Calculated properties

formula	system	functional	remark	result
W4 cluster on Al(111)	no reaction with the surface	r2SCAN+rVV10	this method missed its lab check; rests on an intact structure that is metastable against reacting with the surface	energy of the heaped or upright form less the flat-lying form 1.04 eV
amorphous InGaZnO4 quenched at 3 K/ps	O atom (bonded to 2 In and 1 Ga; 3.87 Å from the defect) at interstitial H (charge -1; as a hydroxyl; nearest metals Zn at 2.3 Å, Zn at 2.5 Å, In at 2.6 Å, In at 2.6 Å and Ga at 3.0 Å)	LAK on r2SCAN geometries	such values missed their lab check; a learned potential made the glass; it may ionize in a larger cell; metals trap two of the electrons, and in HSE06 such forms are almost never as stable as charge +1	¹⁷O quadrupolar coupling constant C_Q 5.38 MHz